Computed values

HSE06 + Boltzmann transport with a constant mean free path run on cubic Laves phase ZrNi₂, DFT-r2SCAN optimised crystal structure (remark: the same calculation in r2SCAN missed its lab check; the lattice has imaginary phonons at 295 K in one or more functionals; the mean Hall coefficient's sign depends on the scattering that is assumed) finished: weak-field ordinary Hall coefficient at 295 K = 0.832 ×10⁻¹⁰ m³/C
rev-vdW-DF2 run on Ta(N(CH₃)₂)5 adsorbed on a (110)-oriented, aluminum-terminated Al₃Ta substrate finished: length of the longest Ta-N bond within the adsorbed species = 2.06 angstrom, length of the longest C-N bond within the adsorbed species = 1.46 angstrom
ωB97M-V/SMD//B3LYP-D4 run on aqueous H₂O₂/H₃O⁺ oxidation of the Ga-P bond in the GaP model cluster Ga(OH)₂(H₂O)-PH₂, extra explicit H2O: 3, etchant: 1 M and preassociated, oxidation: multistep (remark: this method missed its lab check; includes the metal's uptake of water; the metal may hold too few waters) finished: ΔG‡ of TS4 measured from the separated reactants at 25 °C (step with 2 H transfers) = -335.6 kJ mol⁻¹, Gibbs energy of the fourth intermediate relative to the separated reactants (with the bond whole and a new group other than water on the metal after the oxidant has split, 25 °C) = -347.5 kJ/mol, free-energy difference at 25 °C (fifth transition state, with Ga–P cleavage, minus separated reactants) = -346.7 kJ mol⁻¹, Gibbs free energy change from the separated reactants to the product complex at 25 °C = -377.0 kJ mol⁻¹
r²SCAN run on 3C-SiC (F-43m), He migration by the interstitial mechanism, path: the lowest for long-range travel, charge 0 (remark: not checked against measurements) finished: lowest principal value of the migration dipole tensor, P_saddle − ⟨P_ground⟩ with the ground state averaged over its orientations (positive when it dilates the lattice) = -6.2 eV, ΔP2 (ΔP1 ≤ ΔP2 ≤ ΔP3), principal values of the saddle-point elastic dipole minus the orientation-averaged ground-state dipole, positive = expansive = 7.0 eV, ΔP_max, largest principal elastic dipole of the transition state after subtracting the orientation-averaged ground-state dipole (positive for dilatation of the crystal) = 7.0 eV
PBEsol on HSE06 geometries run on monoclinic ZrO₂, N-H pair (N_O–Hᵢ), charge +1, spin 1/2, on the O site with 3 Zr at a mean 2.09 Å, about C1 symmetry, nucleus: O with 4 Zr at 2.17 to 2.32 Å and 1 H at 2.31 Å, 2.79 Å from the atom with the most spin (remark: this charge is never the stable one) finished: ¹⁷O A_iso = -1.90 MHz, electron–nuclear dipolar coupling constant T for ¹⁷O (A∥ = A_iso + 2T) = -2.24 MHz, ¹⁷O NQCC = -0.65 MHz, Voronoi spin population of the atom = 0.012 electrons
ωB97M-V/C-PCM//B3LYP-D4 run on aqueous reaction with reactants S(O)₂(OH)(OOH) and GeH₂(GeH₃)₂ and products H₂SO₄ and GeH₂(GeH₃)(OGeH₃), undissociated solutes at 1 mol L⁻¹ in pure water, no explicit solvent molecules (remark: checked against only a few measurements) finished: reaction Gibbs energy ΔrG at 25 °C = -356.2 kJ mol⁻¹
RPBE ΔSCF on r²SCAN+rVV10 geometries run on bare Mo(110), surface Mo atom (bonded to 10 Mo, and to C of the adsorbate; level with the adsorbate-free surface's top heavy atom) beside intact adsorbed HCOOH, coverage 0.89 per nm² finished: binding energy of the Mo 3d5/2 photoemission line (zero at the Fermi level, calibrated using one measured line) = 227.58 eV, EB(Mo 3d5/2) − EB(substrate Mo 3d5/2) = -0.31 eV
rev-vdW-DF2 run on bare Cu(111) substrate, ordered monolayer of the phosphonic acid C6H7O3P (R-PO(OH)2 → RPO3H* + ½ H2, R = phenyl), 5.21 molecules per square nanometre, with 2 in the computational cell (remark: this kind of calculation missed its lab check) finished: z_max(molecules) − z_max(uncoated surface), excluding H atoms = 7.2 angstrom
r²SCAN+rVV10 run on polar Pca2₁ phase of ZrO₂ with 12.5 cat.% Er and compensating vacancies on 3.12% of O sites, relaxed lattice parameters and positions (zero stress), one Zr₂₈Er₄O₆₂ SQS, no configurational averaging (remark: a more distorted form of the stress-free polar phase is lower) finished: average Bader charge of Er = 2.22 e, average Bader charge of Zr = 2.68 e, average Bader charge of O = -1.35 e
r²SCAN-D4//ωB97X-D3(BJ) run on the gas-phase dissociative ionization e⁻ + AsCl2 → AsCl⁺ + Cl + 2 e⁻ (remark: not checked against measurements) finished: thermochemical threshold at 0 K = 12.29 eV
ωB97X-D3(BJ) run on gaseous Ga(NMe2)2⁺, singlet, cation of: bis(dimethylamido)gallium finished: zero point energy (ZPE) = 4.514 eV
HSE run on Si-I, substitutional Te impurity (Te_Si), charge-state-specific ground-state geometry finished: elastic dipole P at charge +2, Fermi level at the valence band maximum, with Pij = P δij (positive for expansion of the host) = 8.2 eV
B2GP-PLYP-D3(BJ)//ωB97X-D3(BJ) run on the gas-phase dissociative ionization e⁻ + P(O)H → PH⁺ + O + 2 e⁻ (remark: not checked against measurements) finished: thermochemical threshold at 0 K = 15.79 eV
r²SCAN + a Boltzmann size-effect model run on B2 RhZn, single-crystalline, (111) top surface, in-plane current with I ⟂ [101̄], specularity parameter p = 0 at all surfaces (remark: not checked against measurements; its bulk resistivity comes from a calculation that missed its lab check) finished: resistivity at 295 K for a film thickness of 5 nm = 10.6 μΩ cm, resistivity at 295 K for a film thickness of 10 nm = 7.71 μΩ cm, resistivity at 295 K for a film thickness of 20 nm = 6.08 μΩ cm
B2GP-PLYP-D3(BJ)//ωB97X-D3(BJ) run on gas-phase dissociative ionization e⁻ + Fe(CO)4(SMe2) → Fe(CO)3(SMe2) + CO⁺ + 2 e⁻ (remark: not checked against measurements; the double hybrid and the other functionals disagree; a ground state's spin is unsure; spin-contaminated) finished: thermochemical threshold at 0 K = 17.48 eV
r²SCAN run on amorphous In-Ga-Zn-O (In:Ga:Zn = 3:1:1), Ga atom (bonded to 4 O; to 5 O without the defect; 3.98 Å from the defect) at an O vacancy (charge 0; the missing O was bonded to 2 In and 1 Zn; nearest metals In at 2.0 Å, Zn at 2.1 Å, In at 2.6 Å, In at 2.7 Å and Ga at 3.4 Å) (remark: such values missed their lab check; a learned potential made the glass; it may ionize in a larger cell; the sign means little, as η is near 1) finished: C_Q (e²qQ/h) of ⁷¹Ga = 13.4 MHz, asymmetry ηQ of the quadrupole coupling tensor = 0.93